{"compound": "AlN", "space_group": "F-43m", "system": "in shear on (111) along [1-10], other stresses relaxed", "method": "r2SCAN meta-GGA", "shortest Al-N distance (among the unstrained crystal's neighbours, at the highest stress) [Å]": 1.88, "longest Al-N distance (among the unstrained crystal's neighbours, at the highest stress) [Å]": 1.92}